Computed values

According to DFT-r2SCAN, TiNbVN3 in Imm2 has a d_max from Ti to its first coordination shell of 2.131 angstrom. According to DFT-PBEsol, HfTi3Si4 in Pm (-2% equibiaxial strain in (001)) has a d_max from Ti to its first coordination shell of 2.827 angstrom and a strain perpendicular to the (001) plane of 1.866 %.